Simulation summary

We ran DFT (r2SCAN) on trigonal MgSi₅ (space group P3, trigonal) and found that its volumetric mass density is 2.22 g cm⁻³, its energy above the lowest-energy combination of other phases is 118 meV atom⁻¹, its crystal binding energy relative to isolated atoms is 4.11 eV per atom and its density of states at the Fermi energy is 0.09 per eV per atom.
When monoclinic WCu₂O₆ (space group P2₁, monoclinic) is calculated with DFT (r2SCAN), the volume per atom is 11 Å^3/atom.
When orthorhombic La₂Sr₂O₅ (space group Cmce, orthorhombic) is calculated with hybrid DFT (HSE06), the volume per atom is 16 Å^3/atom.
When modderite (CoAs) is calculated with r²SCAN+rVV10, the maximum local magnetic moment is 0.36 μB, the saturation magnetic polarisation Js is 0.15 T, the spin polarization ratio at the Fermi energy (absolute value) is 49 % and the energy of the lowest non-ferromagnetic order relative to the ferromagnetic state is 10.8 meV per magnetic atom.